DFT results

r²SCAN predicts that monoclinic CrMn4C2 in C2/c has a site magnetic moment (max.) of 3.01 Bohr magnetons, a magnetisation μ_0M of 0.18 T and an abs(P(E_F)) of 17 %.